Computed values

According to rev-vdW-DF2//r²SCAN+rVV10, the reaction 1/2 F2(g) → F(surface) on initially bare diamond(100), with symmetric dimers (2×1), after adsorbing 4.0 F per nm² (1.01 nm² cell) (remark: r2SCAN+rVV10 missed its lab check on metals; r2SCAN+rVV10's magnetism here may be an artefact) has a mean reaction energy (from zero up to this coverage) of -3.77 eV and a mean reaction energy (from 2.0 per nm² up to this coverage) of -3.77 eV.
According to r²SCAN+rVV10, the reaction 1/2 Br2(g) → Br(surface) on Br-adsorbed NiSi(010) (10.6 atoms/nm² on the bare surface, Pnma setting with b shortest) (1.13 nm² supercell) (remark: not checked against measurements; a rebuilt layer, which a real surface needn't reach; the starting surface has a lower form) has a mean reaction energy (from zero up to this coverage) of -1.64 eV and a mean reaction energy (from 7.1 per nm² up to this coverage) of -1.12 eV.
At the r²SCAN+rVV10 level, the reaction Cl(g) → Cl(surface) on silver (111) surface, bare before adsorption, with 13.9 × 10¹⁴ Cl atoms/cm² adsorbed (0.86 nm² supercell) (remark: this method missed its lab check; a rebuilt layer, which a real surface needn't reach) shows a mean reaction energy (from zero up to this coverage) of -2.83 eV.
At the r²SCAN+rVV10 level, the reaction HBr(g) → Br(surface) + 1/2 H2(g) on initially bare Si0.5Ge0.5(100), with buckled dimers (p(2×2)), after adsorbing 1.6 Br per nm² (1.23 nm² supercell) (remark: this method missed its lab check on metals; one random arrangement of the alloy) shows a mean reaction energy (from zero up to this coverage) of -1.69 eV.